{"formula": "substrate-free HfO₂ film 6 cation layers thick, cut parallel to the (001) plane of the non-polar Pbcn crystal", "case": "reference cell for hkl: 4.9 × 5.7 × 5.2 Å, adsorbate loading per face: 1 H₂O per 28 Å²", "xc": "one-shot HSE06 on r2SCAN+rVV10 orbitals and geometries", "remark": "not checked against measurements; sensitive to the arrangement of H; the k-mesh can miss a band edge", "E_vac − E_CBM(bulk) averaged over both faces [eV]": 0.91}
{"formula": "single gas-phase pair of neutral Rb and W atoms", "case": "lowest-lying state found, central collision (b = 0), energy in the centre-of-mass frame", "xc": "scalar-relativistic Hartree-Fock", "remark": "not checked against measurements", "apsis of the collision at 300 eV [angstrom]": 0.943, "apsis of the collision at 1000 eV [angstrom]": 0.692, "apsis of the collision at 3000 eV [angstrom]": 0.510}
{"formula": "Ni", "sg": "Fm-3m", "case": "Ru on Ni's site", "xc": "RPBE", "on-site magnetic moment of the solute [Bohr magnetons]": 0.9, "ΔM_tot (defective minus pristine cell) [Bohr magnetons]": 0.4}
{"formula": "C", "sg": "Fd-3m", "case": "N on C's site next to a vacancy of C, in its lowest form at each charge", "xc": "HSE06", "ε(0/-1) − E_VBM at ΔV/V = -1.5% (hydrostatic) [eV]": 2.601, "ε(0/-1) − E_VBM at ΔV/V = +1.5% (hydrostatic) [eV]": 2.616, "(0/-1) transition level above the valence band maximum under -2% biaxial (001) in-plane strain, for the lowest-energy orientation [eV]": 2.547, "(0/-1) transition level above the valence band maximum under +2% biaxial (001) in-plane strain, for the lowest-energy orientation [eV]": 2.455, "thermodynamic transition level (0/-1) relative to the valence band maximum, uniaxial stress along [110] giving -1% strain, energetically preferred orientation [eV]": 2.585, "thermodynamic transition level (0/-1) relative to the valence band maximum, uniaxial stress along [110] giving +1% strain, energetically preferred orientation [eV]": 2.550}
{"formula": "gaseous AlH2Cl", "case": "name: chlorodihydridoaluminium", "xc": "ωB97M-V//ωB97X-D3(BJ)", "remark": "not checked against measurements", "E(neutral) − E(anion) with both at the neutral equilibrium geometry [eV]": 0.01, "AEA [eV]": 0.49, "first VDE of the corresponding monoanion [eV]": 1.36}
{"formula": "amorphous Si2N2O with 1.7 NH2, 3.4 OH and 3.4 NH per nm²", "case": "reaction O-H* + Hf(NMe2)4 → O-Hf(NMe2)3* + HNMe2 (with further changes of bonds; Hf(NMe2)4 = tetrakis(dimethylamido)hafnium), 1.18 nm² cell, gas at 10 Pa", "xc": "transition-state theory on r2SCAN+rVV10", "remark": "this method missed its lab check on sticking probabilities; crowded by its periodic images; its edge-sharing tetrahedra may be unusually reactive; one patch of a glass that a learned potential made; the adsorbed molecule has a nearly broken bond; the slab has a lower form; with estimated vibrations", "activation energy for reaction out of the adsorbed state from the Arrhenius equation at 250 °C [eV]": 0.16, "log10 A (s⁻¹), reaction from the adsorbed state, 250 °C": 11.3, "log k (base 10, k in s⁻¹) for the surface reaction from the adsorbed state at 250 °C": 9.8}
{"formula": "reaction Ti(CH3NCH2)(N(CH3)2)* → Ti(N(CH3)2)* + CH3NCH2* on Si/Ti-terminated C54-TiSi2(131) (axes a < b < c)", "xc": "r2SCAN+rVV10//rev-vdW-DF2", "remark": "the same calculation in rev-vdW-DF2 missed its lab check; the barrier may be too low, as DFT didn't follow the whole path", "Ea from the adsorbed reactant [eV]": 1.82}
{"formula": "α-cristobalite SiO2(101) with 4.9 single silanols per nm²", "case": "band of the umbrella of CH3 bonded to O (mixed with the antisymmetric deformation of CH3 bonded to O; 3 modes per cell) at the reacting site after the step O-H* + Si(nPr)(OMe)3 → O-Si(nPr)(OMe)2* + MeOH, 1.6 nm² cell", "xc": "PBEsol", "remark": "such values missed their lab check in r2SCAN+rVV10; the product may have lower forms", "intensity-weighted mean harmonic frequency [cm⁻¹]": 1412}